Simulation summary

Within DFT-PBEsol, the (110) surface of HfZrAg (space group P4/mmm) (4.5 Å film) is found to have a specific surface energy of 1.84 J/m2.
A (100) slab of MgAg2GeS4 (space group I-4) (11.3 Å thick film) was studied in PET-OMat-S (machine-learned potential), where its specific surface energy equals 0.49 J/m2.
Within DFT-r2SCAN, a (010) slab of YSc5S6 (space group C2/m) (5.5 Å thick film) is found to have a specific surface energy of 1.09 J/m2.
A (10-10) slab of Y3Pt2AgIn3 (space group P-62m) (13.3 Å thick film) was studied in r2SCAN+rVV10+SOC, where its specific surface energy equals 1.65 J/m2.
Within DFT-r2SCAN, the (100) surface of K3Na2I5 (space group Immm) (9.5 Å film) is found to have a specific surface energy of 0.21 J/m2.
A (11-20) slab of RbCrVCl6 (space group P312) (9.3 Å thick film) was studied in DFT-PBEsol, where its specific surface energy equals 0.30 J/m2.
Within PET-MAD-S 1.6 (machine-learned potential), a (11-20) slab of Ag3Al4 (space group R-3m) (5.9 Å thick film) (remark: doubtful: the cells may differ in a second way, such as a distortion that only some of them made, so their differences needn't come from the stated change) is found to have a specific surface energy of 0.98 J/m2.
Within TM, a (010) slab of PtSi2 (space group Pnnm) (12.0 Å thick film) (remark: doubtful: it includes the strain energy of another functional's geometry) is found to have a specific surface energy of 1.64 J/m2.
A (10-10) slab of LuPdAl (space group P-62m) (18.6 Å thick film) was studied in DFT-PBEsol, where its specific surface energy equals 1.73 J/m2.
Within DFT-PBEsol, the (001) surface of MgLaSn (space group I4/mmm) (8.2 Å film) is found to have a specific surface energy of 0.64 J/m2.
Within DFT-HSE06, the (100) surface of Ta4CoSi (space group I422) (12.2 Å film) (remark: doubtful: it includes the strain energy of another functional's geometry) is found to have a specific surface energy of 3.30 J/m2.
A (010) slab of PdAuBi4 (space group P21/c) (10.2 Å thick film) was studied in PET-OMat-S (machine-learned potential), where its specific surface energy equals 0.29 J/m2.
Within DFT-PBEsol, the (100) surface of LaRhPdSi2 (space group I-4m2) (4.1 Å film) is found to have a specific surface energy of 1.59 J/m2.
A (010) slab of Zr2CoSi2 (space group C2/m) (7.7 Å thick film) was studied in DFT-PBEsol, where its specific surface energy equals 2.64 J/m2.
A (010) slab of Hg2Zn2S3Se (space group Cm) (8.0 Å thick film) was studied in DFT-HSE06, where its specific surface energy equals 0.23 J/m2.
A (11-20) slab of Ag5Al3 (space group R3m) (4.4 Å thick film) was studied in r2SCAN+D3(BJ)-ATM (remark: doubtful: it includes the strain energy of another functional's geometry), where its specific surface energy equals 1.27 J/m2.